DFT results

Ni2Re3V [P-62m, #189] / DFT (r2SCAN) / modulus of rigidity: 122.1 GPa / elastic modulus: 323 GPa
Nb5C4S [R-3m, #166] / DFT (PBE) / heat of formation: -0.63 eV per atom
Ga9Ir2Np3 [I4/mmm, #139] / DFT (r2SCAN) / magnetic moment per atom: 0.00 Bohr magnetons per atom
GaMnLa2O6 [P21/c, #14] / r2SCAN+U (remark: the magnetic order is undecided) / max. atomic moment: 3.36 μB / μ_0M: 0.00 T / energy change from FM to the most stable non-FM ordering: 0.0 meV per magnetic atom
NbCsI6 [F-43m, #216] / r2SCAN+rVV10 / mass per unit volume: 4.46 g/cc / decomposition energy (negative if stable): 48 meV per atom / energy of cohesion: 2.85 eV per atom
Li2SiAs2 [Ibam, #72] / hybrid DFT (HSE06) / calculated minimum direct band gap: 1.67 eV
ScYLi2O4 [I-4m2, #119] / DFT (r2SCAN) / mass per unit volume: 3.83 g/cc / decomposition energy (negative if stable): 24 meV per atom
C2H3N2Cl2 [P-1] / r2SCAN+D4 / mass per unit volume: 1.71 g/cc